DFT results

Within ensemble Monte Carlo (on r²SCAN's valleys corrected by HSE06), wurtzite MgS (No. 186) (bands: hse06, direction: fastest, kelvin: 600, field: 100, length: 50) is found to have an electron vd,max (600 K) of 1.23 10⁷ cm/s, a field required for 90% of maximum electron velocity at 600 K of 160 kV/cm, a field of maximum electron drift velocity E_peak (T = 600 K) of 220 kV/cm, a percentage fall in electron velocity from its maximum on doubling the field at 600 K of 29 %, an electron drift velocity at 100 kV/cm and 600 K of 0.73 10⁷ cm/s and an average carrier energy for electrons at 600 K under a 100 kV/cm applied field of 0.106 eV.

Within ensemble Monte Carlo (on r²SCAN's valleys corrected by HSE06), chalcopyrite SnMgP2 (bands: hse06, direction: fastest, kelvin: 600, field: 100, length: 50) is found to have an electron vd,max (600 K) of 0.55 10⁷ cm/s, a field required for 90% of maximum electron velocity at 600 K of 19 kV/cm, a field of maximum electron drift velocity E_peak (T = 600 K) of 27 kV/cm, a percentage fall in electron velocity from its maximum on doubling the field at 600 K of 20 %, an electron drift velocity at 100 kV/cm and 600 K of 0.35 10⁷ cm/s and an average carrier energy for electrons at 600 K under a 100 kV/cm applied field of 0.352 eV.

Within ensemble Monte Carlo (on r²SCAN's valleys corrected by HSE06), orthorhombic CdSiP2 (No. 33) (bands: hse06, direction: fastest, kelvin: 600, field: 100, length: 50) (remark: with couplings borrowed from higher states) is found to have an electron vd,max (600 K) of 0.41 10⁷ cm/s, a field required for 90% of maximum electron velocity at 600 K of 140 kV/cm, a percentage fall in electron velocity from its maximum on doubling the field at 600 K of 2 %, an electron drift velocity at 100 kV/cm and 600 K of 0.33 10⁷ cm/s, an average carrier energy for electrons at 600 K under a 100 kV/cm applied field of 0.140 eV and an average electron velocity over the first 50 nm at 100 kV/cm and 600 K of 0.32 10⁷ cm/s.